formula & space group & system & method & remark & result \\
\hline
diffusion of the interstitial H along the coincidence interface of Si-terminated NiSi2(111) with Si-terminated 3C-SiC(111) & - & 9:13 supercell match, relative rotation 13.9°, with the strain (2.9% and 2.9%) applied to SiC & GGA-PBEsol & the same calculation in r2SCAN missed its lab check; an idealized interface; some host atoms leave their sites in the lowest form & barrier height for diffusive migration along [$\bar{1}$01] 0.92 eV; barrier height for diffusive migration along [1$\bar{2}$1] 0.92 eV; migration barrier along the easiest direction, referenced to bulk 0.52 eV; migration barrier in the easiest direction minus the bulk's, plus the segregation energy -0.62 eV \\
Ni(CH$_2$CHCH$_2$)$_2$(ad) → Ni(CH$_2$CHCH$_2$)(CH$_2$CHCH)(ad) + H(ad) on Ni/Si-terminated NiSi(111) precovered with N(CH$_3$)$_2$ at 2.6 × 10¹⁴ cm⁻² & - & in-plane cell area 1.16 nm² & r²SCAN+rVV10//rev-vdW-DF2 & the same calculation in rev-vdW-DF2 missed its lab check on clean surfaces' barriers; the layer rearranges into a higher form than its reference, and a lower one may exist; any barrier to entering the layer is left out & transition-state energy relative to the gas-phase reactant -1.14 eV \\
one Y adatom on a diamond(111) surface whose top C atoms each carry one H & - & - & r²SCAN+rVV10 & this method missed its lab check on metal adatoms & ΔE$_{ads}$ from the free atom (negative = exothermic) -0.291 eV \\
corundum (alumina) & - & Ge substitutional on Al, N↑ − N↓ equivalent to 1 μB at q = 0 and 0 μB at q = -1 & DD-r²SCAN & one charge is never the lowest (negative U) & acceptor ionization energy (-/0) 6.43 eV; (-/0) level's depth below the conduction band minimum 3.72 eV \\
wurtzite GaN & P63mc & Li on Ga's site next to Si on Ga's site, charge 0, Cs symmetry, local vibrational mode: the 3rd highest of 11 & r²SCAN & may lie within the host's longitudinal optical band & fractional contribution to the mode's kinetic energy from the larger contributor of 2 nitrogen atoms 1.79 Å from the defect's silicon 0.24; mode kinetic energy fraction on the defect Si 0.22; KE(N)/KE(mode) for N at 1.79 Å from defect Si (lower ratio of 2 such atoms) 0.22; angle of the mode eigenvector to the crystallographic c axis at the defect's silicon atom 89 deg \\
CHCHCHCHCO* on Pt(111) & - & - & optB88-vdW//rev-vdW-DF2 & the same calculation in rev-vdW-DF2 missed its lab check & formation energy E$_f$ with respect to gaseous CH$_4$, H$_2$O and H$_2$ 5.09 eV \\
niobium diboride & P6/mmm, No. 191 & vacancy-mediated Sn diffusion, occupying the Nb lattice site, associated with a missing Nb atom & r²SCAN & - & net Bader charge of the Sn atom in the transition state 0.96 e; transition-state tin magnetic moment 0 Bohr magnetons; saddle-point relaxation volume 8.6 Å³; shortest Sn–B separation in the transition-state geometry 2.32 angstrom; shortest Sn–Nb separation in the transition-state geometry 2.54 angstrom \\
zinc-blende GaAs & F-43m & As on Ga's site next to a vacancy of Ga, charge 0, spin 1/2, about C1 symmetry, nucleus: As with 4 As at 2.48 Å, part of the defect, 4.67 Å from the atom with the most spin & r²SCAN on HSE06 geometries & probably depends on the cell's size & eQV_zz/h at the ⁷⁵As nucleus -47.1 MHz; spin-up minus spin-down electron count in the atom's Voronoi cell 0.000 electrons \\
an O vacancy with added N near the interface of Al2O3 on In0.5Ga0.5As(110) & - & 0.3 Å into the amorphous Al2O3 from interface 1, the upper (110) face of In0.5Ga0.5As against Al2O3 & HISS & one site in one model; includes a wider rearrangement of the stack; not checked against measurements & passivation reaction energy E$_r$ (products minus reactants) using N$_2$ molecules as the reference, with the Fermi level halfway between the In$_{0.5}$Ga$_{0.5}$As band edges -0.85 eV; defect passivation reaction energy from NH$_3$ evolving 3/2 H$_2$, exothermic negative, E$_F$ at midgap of In$_{0.5}$Ga$_{0.5}$As 0.37 eV \\
pyridine adsorbed on bare monoclinic ZrO2(001) & - & molecular adsorption, coverage 0.93 nm⁻² & r²SCAN+rVV10 & the surface is metastable, as it has a lower form; a bond of the surface opens & deformation energy of the surface 0.30 eV; distortion energy of the adsorbate, E$_{dist}$,ads 0.03 eV; interaction energy of the deformed adsorbate and surface -2.33 eV; nonlocal dispersion component of E$_{ads}$ -0.38 eV \\
bare (100) surface of TiN & - & ordered monolayer of the alcohol C8H18O (R-OH → RO* + ½ H2, R = octyl), 3.2 × 10¹⁴ molecules/cm², 2 per cell & rev-vdW-DF2 & - & no. of gauche bonds in tails 0 per cell; mean number of surface anchoring bonds 1 per molecule; mean O_ads–Ti_surf bond length 1.87 angstrom \\
S-doped InSb (F-43m, 9.0×10²⁰ cm⁻³, 6.25% of Sb sites substituted) & - & non-SOC calculation, ordered array of charge-neutral dopants, undoped r2SCAN+rVV10 cell parameters & r²SCAN & not checked against measurements; the Fermi level is uncertain; the doped cell's gap is inverted; the sampled k-points may miss some valleys & height of the Fermi level above the conduction band bottom 1.162 eV \\